Simulation summary

Formula & Space group & Functional & Formation energy from the elements [eV/atom] & experiment \\
\hline
Pa$_{2}$MnCdO$_{8}$ & C2 & DFT-r2SCAN & -2.89 & - \\
AlI$_{4}$ & P-1 & r2SCAN+rVV10 & -0.56 & - \\
AlY$_{2}$LiO & P4/mmm & DFT-r2SCAN & -1.50 & - \\
Al$_{2}$AuMo & P4/mmm & DFT-r2SCAN & -0.34 & - \\
YRb$_{2}$P$_{2}$S$_{7}$ & C2 & r2SCAN+rVV10 & -1.23 & - \\
RaEu2F8 & C2/m & DFT-r2SCAN & -4.05 & - \\
Nb$_{2}$Ta$_{3}$Cu$_{15}$S$_{20}$ & P-42m & DFT-r2SCAN & -0.72 & - \\
C8H12HgN2S2 & C2/c & r2SCAN+rVV10 & -0.09 & - \\
PtRhTa & Imm2 & DFT-r2SCAN & -0.66 & - \\
Ga$_{2}$Au$_{2}$ZrLa & P-6m2 & DFT-r2SCAN & -0.79 & - \\
La6SiSb2Te3 & C2/m & r2SCAN+rVV10 & -1.62 & - \\
InY$_{2}$RbS$_{4}$ & P-6m2 & r2SCAN+rVV10 & -1.90 & - \\
Ba2In3Ge & Cm & DFT-r2SCAN & -0.58 & - \\
Pt6InBi & P4/mmm & DFT-r2SCAN & -0.24 & - \\
C54 titanium digermanide & Fddd & DFT-r2SCAN & -0.39 & - \\
Zn$_{4}$PtMg & F-43m & DFT-r2SCAN & -0.37 & - \\
Mn4NiZnN2 & P-6m2 & DFT-r2SCAN & -0.35 & - \\
TmPrS$_{3}$ & P2$_{1}$/m & DFT-r2SCAN & -2.41 & - \\
C$_{12}$H$_{18}$O$_{2}$S & C2 & r2SCAN+rVV10 & -0.19 & - \\
Co$_{2}$S$_{3}$ (cobalt(III) sulfide) & P2$_{1}$/m & DFT-r2SCAN & -0.46 & Co2S3 (phase not stated): formation enthalpy -51 kcal/mol, or -0.442 eV/atom (298 K) \\
ZrSc$_{3}$C$_{2}$Sb$_{2}$ & P3m1 & DFT-r2SCAN & -0.87 & - \\
Mg3Au3Zn2 & Immm & DFT-r2SCAN & -0.42 & - \\
Al$_{4}$AgSr$_{2}$Ge$_{3}$ & P-4m2 & DFT-r2SCAN & -0.33 & - \\
Al$_{3}$Pt$_{2}$Ca & C2/m & DFT-r2SCAN & -0.97 & - \\